Simulation summary

a free-standing (011) slab of polar orthorhombic (Pca21) Hf0.5Zr0.5O2 with 8 cation layers (polar axis c, Hf and Zr in alternate planes, with 1 × (3 O replaced by 2 N) on each face per 37 Å² cell) was studied in r2SCAN+rVV10 (remark: not checked against measurements), where its mean cation–O bond length for 2-coordinate O on the positively polarized surface equals 2.02 Å, its mean net Bader charge of O coordinated to 2 metal atoms at the positive polar face equals -1.32 e, its mean cation–O bond length for 3-coordinate O on the positively polarized surface equals 2.12 Å and its mean net Bader charge of O coordinated to 3 metal atoms at the positive polar face equals -1.32 e.